First-principles data

We ran r2SCAN+rVV10 on LaPtSb (space group P3m1) and found that its electric field gradient Vzz at La is -2.33 ×10²¹ V/m², its quadrupole asymmetry parameter for lanthanum is 0.00, its magnitude of e²qQ/h at the La site is 11.6 MHz, its highest La NQR frequency is 2.49 MHz, its electric field gradient Vzz at Sb is -13.8 ×10²¹ V/m² and its quadrupole asymmetry parameter for antimony is 0.00. We ran r2SCAN+rVV10 on BaCu2Sb4 (space group Fddd) and found that its electric field gradient Vzz at Ba is 7.53 ×10²¹ V/m², its quadrupole asymmetry parameter for barium is 0.07, its magnitude of e²qQ/h at the Ba site is 42.9 MHz, its highest Ba NQR frequency is 21.5 MHz, its electric field gradient Vzz at Cu is 2.23 ×10²¹ V/m² and its quadrupole asymmetry parameter for copper is 0.17. When ScZr4TiSi4 (space group P4/m) is calculated with r2SCAN, the electric field gradient Vzz at Sc is 1.50 ×10²¹ V/m², the quadrupole asymmetry parameter for scandium is 0.03, the magnitude of e²qQ/h at the Sc site is 7.99 MHz, the highest Sc NQR frequency is 1.71 MHz, the electric field gradient Vzz at Zr is 2.48 ×10²¹ V/m² and the quadrupole asymmetry parameter for zirconium is 0.21. We ran r2SCAN on SrRhGa4Ge2 (space group P4/mmm) and found that its electric field gradient Vzz at Ga is 7.84 ×10²¹ V/m², its quadrupole asymmetry parameter for gallium is 0.65, its magnitude of e²qQ/h at the Ga site is 32.4 MHz, its highest Ga NQR frequency is 17.3 MHz, its electric field gradient Vzz at Ge is 4.64 ×10²¹ V/m² and its quadrupole asymmetry parameter for germanium is 0.00. We ran r2SCAN on LaWGe3 (space group P63/mmc) and found that its electric field gradient Vzz at La is -1.28 ×10²¹ V/m², its quadrupole asymmetry parameter for lanthanum is 0.00, its magnitude of e²qQ/h at the La site is 6.38 MHz, its highest La NQR frequency is 1.37 MHz, its electric field gradient Vzz at W is -12.3 ×10²¹ V/m² and its quadrupole asymmetry parameter for tungsten is 0.00. When Cs3AlTe3 (space group P21/c) is calculated with r2SCAN+rVV10, the electric field gradient Vzz at Al is 1.34 ×10²¹ V/m², the quadrupole asymmetry parameter for aluminum is 0.50, the magnitude of e²qQ/h at the Al site is 4.77 MHz and the highest Al NQR frequency is 1.37 MHz. When NiIrPt6 (space group I4/mmm) is calculated with r2SCAN, the electric field gradient Vzz at Ni is 0.95 ×10²¹ V/m², the quadrupole asymmetry parameter for nickel is 0.00, the magnitude of e²qQ/h at the Ni site is 3.74 MHz and the highest Ni NQR frequency is 1.87 MHz. We ran r2SCAN on CrFeNi3 (space group C2/m) and found that its electric field gradient Vzz at Cr is 0.29 ×10²¹ V/m², its quadrupole asymmetry parameter for chromium is 0.66, its magnitude of e²qQ/h at the Cr site is 1.04 MHz, its highest Cr NQR frequency is 0.557 MHz, its electric field gradient Vzz at Fe is -1.52 ×10²¹ V/m² and its quadrupole asymmetry parameter for iron is 0.36. When C6H5CuOS (space group P212121) is calculated with r2SCAN+rVV10, the electric field gradient Vzz at Cu is 11.5 ×10²¹ V/m², the quadrupole asymmetry parameter for copper is 0.10, the magnitude of e²qQ/h at the Cu site is 61.4 MHz, the highest Cu NQR frequency is 30.7 MHz, the electric field gradient Vzz at O is -14.8 ×10²¹ V/m² and the quadrupole asymmetry parameter for oxygen is 1. We ran r2SCAN on calcite-type AlBO3 and found that its electric field gradient Vzz at Al is -0.60 ×10²¹ V/m², its quadrupole asymmetry parameter for aluminum is 0.00, its magnitude of e²qQ/h at the Al site is 2.14 MHz, its highest Al NQR frequency is 0.641 MHz, its electric field gradient Vzz at B is 2.96 ×10²¹ V/m² and its quadrupole asymmetry parameter for boron is 0.00. We ran r2SCAN on ZrAg3 (space group Pmmn) and found that its electric field gradient Vzz at Zr is 3.69 ×10²¹ V/m², its quadrupole asymmetry parameter for zirconium is 0.59, its magnitude of e²qQ/h at the Zr site is 15.7 MHz and its highest Zr NQR frequency is 4.44 MHz. When La4CuTe3 (space group P2/c) is calculated with r2SCAN+rVV10, the electric field gradient Vzz at Cu is 4.33 ×10²¹ V/m², the quadrupole asymmetry parameter for copper is 0.09, the magnitude of e²qQ/h at the Cu site is 23.0 MHz and the highest Cu NQR frequency is 11.5 MHz. When Sr6MgAl (space group I4/mmm) is calculated with r2SCAN, the electric field gradient Vzz at Mg is -0.38 ×10²¹ V/m², the quadrupole asymmetry parameter for magnesium is 0.00, the magnitude of e²qQ/h at the Mg site is 1.83 MHz, the highest Mg NQR frequency is 0.550 MHz, the electric field gradient Vzz at Al is 0.38 ×10²¹ V/m² and the quadrupole asymmetry parameter for aluminum is 0.00. We ran r2SCAN on CuCoS4 (space group P2/m) and found that its electric field gradient Vzz at Cu is -0.78 ×10²¹ V/m², its quadrupole asymmetry parameter for copper is 0.25, its magnitude of e²qQ/h at the Cu site is 4.13 MHz, its highest Cu NQR frequency is 2.09 MHz, its electric field gradient Vzz at Co is 1.08 ×10²¹ V/m² and its quadrupole asymmetry parameter for cobalt is 0.54. We ran r2SCAN on TiWB (space group Cmcm) and found that its electric field gradient Vzz at Ti is 1.16 ×10²¹ V/m², its quadrupole asymmetry parameter for titanium is 0.12, its magnitude of e²qQ/h at the Ti site is 6.93 MHz, its highest Ti NQR frequency is 1.48 MHz, its electric field gradient Vzz at W is 5.94 ×10²¹ V/m² and its quadrupole asymmetry parameter for tungsten is 0.38. When RhMoO4 (space group I41md) is calculated with r2SCAN+U, the electric field gradient Vzz at Rh is -2.00 ×10²¹ V/m², the quadrupole asymmetry parameter for rhodium is 0.34, the electric field gradient Vzz at Mo is -7.68 ×10²¹ V/m², the quadrupole asymmetry parameter for molybdenum is 0.13, the magnitude of e²qQ/h at the Mo site is 4.09 MHz and the highest Mo NQR frequency is 1.22 MHz. We ran r2SCAN on Ba6Sr2Pt (space group Fm-3m) and found that its electric field gradient Vzz at Ba is -2.80 ×10²¹ V/m², its quadrupole asymmetry parameter for barium is 0.00, its magnitude of e²qQ/h at the Ba site is 16.0 MHz, its highest Ba NQR frequency is 8.00 MHz, its electric field gradient Vzz at Sr is 0.00 ×10²¹ V/m² and its electric field gradient Vzz at Pt is 0.00 ×10²¹ V/m². We ran r2SCAN on Ru2GeAs (space group Pmc21) and found that its electric field gradient Vzz at Ge is -10.3 ×10²¹ V/m², its quadrupole asymmetry parameter for germanium is 0.30, its magnitude of e²qQ/h at the Ge site is 48.7 MHz, its highest Ge NQR frequency is 8.05 MHz, its electric field gradient Vzz at As is -11.2 ×10²¹ V/m² and its quadrupole asymmetry parameter for arsenic is 0.54. When MgPt9In2 (space group P4/mmm) is calculated with r2SCAN, the electric field gradient Vzz at Mg is -0.08 ×10²¹ V/m², the quadrupole asymmetry parameter for magnesium is 0.00, the magnitude of e²qQ/h at the Mg site is 0.388 MHz, the highest Mg NQR frequency is 0.116 MHz, the electric field gradient Vzz at In is 0.56 ×10²¹ V/m² and the quadrupole asymmetry parameter for indium is 0.00. When Gd2Sc2Ge2O (space group I4/mmm) is calculated with r2SCAN, the electric field gradient Vzz at O is 2.75 ×10²¹ V/m², the quadrupole asymmetry parameter for oxygen is 0.00, the magnitude of e²qQ/h at the O site is 1.70 MHz and the highest O NQR frequency is 0.510 MHz. We ran r2SCAN+rVV10 on C28H24N6NiO4S4 (space group P-1) and found that its electric field gradient Vzz at Ni is -16.6 ×10²¹ V/m², its quadrupole asymmetry parameter for nickel is 0.56, its magnitude of e²qQ/h at the Ni site is 65.1 MHz and its highest Ni NQR frequency is 34.2 MHz. When CaGa2Bi (space group P4/mmm) is calculated with r2SCAN, the electric field gradient Vzz at Ca is 0.08 ×10²¹ V/m², the quadrupole asymmetry parameter for calcium is 0.00, the magnitude of e²qQ/h at the Ca site is 0.078 MHz, the highest Ca NQR frequency is 0.017 MHz, the electric field gradient Vzz at Ga is 3.51 ×10²¹ V/m² and the quadrupole asymmetry parameter for gallium is 0.77. When CsPbNpO6 (space group Imma) is calculated with r2SCAN, the electric field gradient Vzz at Np is -38.7 ×10²¹ V/m² and the quadrupole asymmetry parameter for neptunium is 0.22. We ran r2SCAN+U on K2FeCl2F2 (space group C2/m) and found that its electric field gradient Vzz at K is 1.04 ×10²¹ V/m², its quadrupole asymmetry parameter for potassium is 0.36, its magnitude of e²qQ/h at the K site is 1.51 MHz, its highest K NQR frequency is 0.773 MHz, its electric field gradient Vzz at Fe is 8.65 ×10²¹ V/m² and its quadrupole asymmetry parameter for iron is 0.09.